The B–Na complex (BMg–NaMg) in magnesium oxide (MgO) in Fm-3m, No. 225 (charge +1, spin 1/2, about C1 symmetry, nucleus: Mg with 6 O at 2.05 to 2.15 Å, 2.15 Å from the atom with the most spin) was studied in r2SCAN on HSE06 geometries (remark: the isotropic part lacks core polarization), where its ²⁵Mg Fermi contact term a_iso equals 2.14 MHz and its anisotropic ²⁵Mg hyperfine coupling constant b (A∥ = a + 2b) equals -0.20 MHz.

The C–Mg complex (CB–MgB) in hexagonal boron nitride (at the measured lattice, charge +1, spin 1/2, about C1 symmetry, nucleus: Mg with 4 N at 1.94 to 2.14 Å, part of the defect, 1.97 Å from the atom with the most spin) was studied in PBEsol on HSE06 geometries (remark: the isotropic part lacks core polarization), where its ²⁵Mg Fermi contact term a_iso equals 5.76 MHz and its anisotropic ²⁵Mg hyperfine coupling constant b (A∥ = a + 2b) equals -0.72 MHz.

Within DD-PBE0 on HSE06 geometries, the Mg–Sn complex (MgC–SnC) in cubic diamond (carbon) (charge +2, spin 1, about C3v symmetry, nucleus: Mg with 9 C at 1.82 to 2.05 Å and 1 Sn at 2.25 Å, part of the defect, 3.73 Å from the atom with the most spin) (remark: probably depends on the cell's size; the isotropic part lacks core polarization) is found to have a ²⁵Mg Fermi contact term a_iso of 1.45 MHz and an anisotropic ²⁵Mg hyperfine coupling constant b (A∥ = a + 2b) of 0.54 MHz.

Mg on Ti's site next to a vacancy of O in tetragonal SrTiO3 in I4/mcm (charge +1, spin 1/2, on the O site with 4 Sr and 2 Ti at a mean 2.49 Å, about C1 symmetry, nucleus: Mg with 5 O at 1.94 to 2.01 Å, part of the defect, 4.21 Å from the atom with the most spin) was studied in DD-PBE0 on HSE06 geometries (remark: this charge is never the stable one; some of the distortion may be the host's own; the isotropic part lacks core polarization), where its ²⁵Mg Fermi contact term a_iso equals -0.01 MHz and its anisotropic ²⁵Mg hyperfine coupling constant b (A∥ = a + 2b) equals -0.05 MHz.

The Mg–Sr complex (MgHf–SrHf) in ordered Hf0.5Zr0.5O2 in Pc, No. 7 (polar orthorhombic phase, Hf and Zr in alternate (001) planes, charge -1, spin 1/2, about C1 symmetry, nucleus: Mg with 7 O at 1.92 to 2.31 Å, part of the defect, 2.13 Å from the atom with the most spin) was studied in DD-PBE0 on HSE06 geometries (remark: this charge is never the stable one; the isotropic part lacks core polarization), where its ²⁵Mg Fermi contact term a_iso equals 2.14 MHz and its anisotropic ²⁵Mg hyperfine coupling constant b (A∥ = a + 2b) equals -0.25 MHz.

Within DFT-HSE06, the Mg–Nb complex (MgZr–NbZr) in m-zirconia (charge -2, spin 1/2, about C1 symmetry, nucleus: Mg with 6 O at 2.04 to 2.28 Å, part of the defect, 3.16 Å from the atom with the most spin) (remark: the isotropic part lacks core polarization) is found to have a ²⁵Mg Fermi contact term a_iso of -1.47 MHz and an anisotropic ²⁵Mg hyperfine coupling constant b (A∥ = a + 2b) of -0.16 MHz.